First-principles data

* monoclinic Ge₂S₂SeTe [No. 6], (100) in-plane biaxial strain of +1.5%: vdW-DF3-opt2 density of states within about 0.2 eV of the Fermi level 0.281 states/eV per atom
* monoclinic PdNb₂Te₆ [No. 12], -4.5% strain along [010], no Poisson relaxation: r2SCAN density of states within about 0.2 eV of the Fermi level 0.212 states/eV per atom
* cubic Nd₃FeSn [No. 221], in the Sc₃FeSn lattice: PBEsol density of states within about 0.2 eV of the Fermi level 3.873 states/eV per atom, spin polarisation near the Fermi level 87.93 %, largest spin moment on one atom 3.006 μB
* Sc2Se [P63mc], on the lattice of Sc2S: SCAN density of states within about 0.2 eV of the Fermi level 0.908 states/eV per atom
* trigonal Ba₂NiAg₃Si₂ [No. 156]: SG4 density of states within about 0.2 eV of the Fermi level 0.441 states/eV per atom
* tetragonal Sr₂RhCoSi₂ [No. 115], +3.6% biaxial (001) strain at constant perpendicular cell length: TM density of states within about 0.2 eV of the Fermi level 0.683 states/eV per atom
* tetragonal InAl₃As₄ [No. 139]: WC density of states within about 0.2 eV of the Fermi level 0.479 states/eV per atom
* cubic Sn₃Bi₄ [No. 215], at 2 GPa: PBEsol density of states within about 0.2 eV of the Fermi level 0.191 states/eV per atom
* Ag5Cd4 [I4/mmm]: r2SCAN density of states within about 0.2 eV of the Fermi level 0.252 states/eV per atom
* orthorhombic Pt₅Zn₃ [No. 65], -1% [001] uniaxial strain: WC density of states within about 0.2 eV of the Fermi level 0.551 states/eV per atom
* tetragonal Nb₂Co₃Al₃ [No. 99], +0.75% [110] uniaxial strain: v2-sregTM density of states within about 0.2 eV of the Fermi level 0.707 states/eV per atom
* AgCu2AsTe3S [Cm]: PBEsol+D3(BJ) density of states within about 0.2 eV of the Fermi level 0.214 states/eV per atom
* tetragonal Ru₃Pt₂NiAl₂ [No. 123], +3.6% shear deformation between [001] and [110]: r2SCAN density of states within about 0.2 eV of the Fermi level 0.921 states/eV per atom, energy relative to the unstrained cell 9.401 meV/atom, shear stress 6.220 GPa
* Zr2GaB [R-3m]: TASK density of states within about 0.2 eV of the Fermi level 0.380 states/eV per atom, mean Fermi velocity 5.625 10⁵ m/s
* orthorhombic Sc₅Bi₄Se [No. 71]: MS0 density of states within about 0.2 eV of the Fermi level 0.279 states/eV per atom
* La5As4P [I4/mmm]: PBEsol density of states within about 0.2 eV of the Fermi level 0.108 states/eV per atom
* orthorhombic Ni₂In [No. 63], +3% [100] uniaxial strain: r2SCAN density of states within about 0.2 eV of the Fermi level 0.692 states/eV per atom, energy relative to the unstrained cell 1.987 meV/atom, uniaxial stress, positive in tension 1.837 GPa
* monoclinic HgGeZn₂Te₄ [No. 12], in the HgSnZn₂Te₄ lattice: N12 density of states within about 0.2 eV of the Fermi level 0.344 states/eV per atom
* tetragonal SnSe₃ [No. 129]: PBEsol (remark: doubtful) density of states within about 0.2 eV of the Fermi level 0.371 states/eV per atom
* PtPdGeSi [Pm], +2% uniaxial strain along [001]: AM05 density of states within about 0.2 eV of the Fermi level 0.277 states/eV per atom
* tetragonal HfFeIr₂Co₂Ga₂ [No. 115]: HISS density of states within about 0.2 eV of the Fermi level 0.179 states/eV per atom, spin polarisation near the Fermi level 99.84 %, largest spin moment on one atom 3.422 μB
* trigonal RuCu₂Al₃ [No. 164]: HSE06 density of states within about 0.2 eV of the Fermi level 0.252 states/eV per atom
* Fe2Pt2Ni3 [Cmmm], +0.5% uniaxial strain along [100]: r2SCAN density of states within about 0.2 eV of the Fermi level 0.725 states/eV per atom, spin polarisation near the Fermi level -61.57 %, largest spin moment on one atom 2.918 μB
* hexagonal Mg₂CoAl [No. 194], in the Mg₂PtAl lattice: r2SCAN density of states within about 0.2 eV of the Fermi level 0.817 states/eV per atom, shear modulus (Hill average) 31.35 GPa, Young's modulus (Hill average) 79.75 GPa, elastic constant C11 106.7 GPa, elastic constant C12 50.86 GPa, elastic constant C13 36.03 GPa